Computed values

Calculations on the (100) surface plane of ZnPtSr [P4/nmm] (10.8 Å thick film) with DFT (PBEsol) yield a work function of 3.08 eV.
With DFT-LDA, we obtain for the (110) surface of Pt4Ni [I4/m] (12.9 Å film) a work function of 5.61 eV.
Calculations on the (112̄0) surface plane of Al₄Ag₃ [R3̄m] (4.4 Å thick film) with DFT (PBEsol) (remark: doubtful: the cells may differ in a second way, such as a distortion that only some of them made, so their differences needn't come from the stated change) yield a work function of 4.35 eV.
With DFT-LDA, we obtain for the (100) surface of FePd3Cu [Cmcm] (5.8 Å film) a work function of 5.06 eV.
Calculations on the (101) surface plane of AgRh₂Y₃ [P4/mmm] (9.7 Å thick film) with r2SCAN meta-GGA yield a work function of 3.31 eV.
Calculations on the (110) surface plane of In₄NiSr [Cmcm] (8.6 Å thick film) with r2SCAN+rVV10 yield a work function of 3.47 eV.
With r2SCAN meta-GGA, we obtain for a 2D sheet of BiZnCu [Cmcm] (1-layer slab) (remark: doubtful) a work function of 3.94 eV.
Calculations on the (010) surface plane of Zn₅Pd [Cmmm] (17.3 Å thick film) with r2SCAN+SOC yield a work function of 4.52 eV.